## Fe12CoNiPt2 (I4/mmm)
SCAN results
remark: doubtful: it includes the strain energy of another functional's geometry
E_form: -0.20 eV atom⁻¹

## Rh3In2S2 shandite
r2SCAN meta-GGA results
E_form: -0.63 eV atom⁻¹